First-principles data

When lizardite (Mg3Si2O5(OH)4) (P31m) is calculated with DFT (r2SCAN), the powder d is 0.45 pm/V, the largest d with pump and harmonic polarised alike is 0.96 pm/V and the Miller ratio is 0.146 pm/V.